| Formula | Symmetry | Case | Method | Remark | Result | observed |
|---|---|---|---|---|---|---|
| ordered Zr0.5Ti0.5O2 | I-4m2 | +1% uniaxial strain along [110] | DFT-PBEsol | - | energy relative to the unstrained cell 0.504 meV/atom; uniaxial stress, positive in tension 1.343 GPa | - |
| Sn2AsBr | Pmn2_1 | - | rev-vdW-DF2 | doubtful | computed band gap 0.23 eV | - |
| SrZrAu2Ga2 | Imm2 | at 0.5 GPa | PW91 | - | density of states within about 0.2 eV of the Fermi level 0.604 states/eV per atom | - |
| PtS2 | - | nanosheet, +2% biaxial strain in its plane | GFN1-xTB (tight binding) | - | hole mass (harmonic mean over directions) 1.623 m_e; energy relative to the unstrained cell 7.334 meV/atom; mean in-plane stress, positive in tension 1.507 N/m | - |
| tetragonal YNbO4 | - | at 5 GPa | DFT-r2SCAN | - | lattice constant a 5.151 Å; lattice constant c 10.81 Å; density 5.690 g/cm³; mean distance to the nearest neighbour 1.944 Å | YNbO4 (fergusonite, tetragonal, I41/a) at ambient pressure: density = 5.7 g/cm³ (natural mineral); YNbO4 (fergusonite-(Y), scheelite type, I41/a) at ambient pressure: a = 5.16, c = 10.89 Å |
| Li2Sn2O5 | Ccc2 | +1.5% uniaxial strain along [010] | DFT-PBEsol | - | energy relative to the unstrained cell 0.692 meV/atom; uniaxial stress, positive in tension 1.019 GPa | - |
| BeAl2P2S | P-6m2 | on the lattice of BeSc2P2S | DFT-r2SCAN | - | computed smallest direct gap 1.136 eV | - |
| Ba3Ti2SnO9 | Cmmm | - | rigid-ion Morse (force field) | - | volume 13.2 Å³/atom | - |
| CoAl2 | P-3m1 | spins alternating (0001) planes | DFT (LDA) | - | computed band gap 0.00 eV | - |
| Sc3Al2N5 | C2/m | - | PET-MAD-S 1.6 (machine-learned potential) | - | volume 10.1 Å³/atom | - |
| rock-salt ZrC | - | +1.5% uniaxial strain along [001] | DFT-PBE | without LO-TO splitting | highest zone-center phonon 426 cm-1 | unstrained ZrC (Fm-3m): zone-centre TO phonon = 13 THz, or 434 cm⁻¹ (zone-centre optical mode, TO and LO not distinguished) |
| Zr2VRu3Si3 | Amm2 | - | DFT-PBEsol | - | density of states within about 0.2 eV of the Fermi level 0.631 states/eV per atom; spin polarisation near the Fermi level 14.50 %; largest spin moment on one atom 0.826 μB | - |
| ordered Ba0.5Ca0.5Hf0.5Zr0.5O3 | Pmmm | - | DFT-PBEsol | - | volume 14.1 Å³/atom | - |
| CdS | P63/mmc | - | GW (G0W0@PBE) | - | computed smallest direct gap 1.435 eV | CdS (greenockite, P63mc): band gap = 2.4 eV |
| ordered MgSn0.5Ge0.5O3 | R3 | -0.5% biaxial strain in the (0001) plane | rigid-ion Morse (force field) | - | energy relative to the unstrained cell 0.677 meV/atom; mean in-plane stress, positive in tension -2.083 GPa | - |
| AgBi3 | Pm-3m | - | MACE-MPA-0 (machine-learned potential) | - | volume 28.9 Å³/atom | - |